Calculated properties

At the PET-MAD-S 1.6 (machine-learned potential) level, a (100) slab of orthorhombic AgW7 (Cmmm) (4.7 Å film) shows a surface formation energy of 3.66 J m⁻². At the r2SCAN+SOC level, a (101) slab of tetragonal Zn2Pd2Zr (P4/mbm) (10.6 Å film) shows an electronic density of states near the Fermi level (within about 0.2 eV) of 0.562 states/eV per atom. At the GGA-PBEsol level, a neutral In vacancy (site 2 of 4) in triclinic Ga3In4As2Sb5 (P1) (28-atom cell, from the pure elements) shows a defect formation enthalpy ΔHf of 0.58 eV. At the HSE level, a neutral Hf vacancy in trigonal Nb2Ta3HfN6 (P3m1) (48-atom cell, from the pure elements) (remark: doubtful: it includes the strain energy of another functional's geometry) shows a defect formation enthalpy ΔHf of 1.42 eV. According to HISS, tetragonal Ga4RhIr2 (I4/mmm) has an electronic density of states near the Fermi level (within about 0.4 eV) of 0.301 states/eV per atom. At the SevenNet-0 (machine-learned potential) level, a neutral Hf vacancy in monoclinic ZrHf2Ca3As6 (C2/m) (36-atom cell, from the pure elements) shows a defect formation enthalpy ΔHf of 4.02 eV. At the r2SCAN+SOC level, a (100) slab of tetragonal InPtMg (I4mm) (12.1 Å film) shows a surface formation energy of 1.22 J m⁻². At the r2SCAN+D3(BJ)-ATM level, monoclinic ZrS2Br2 (C2/m) shows a theoretical band-gap energy of 1.73 eV.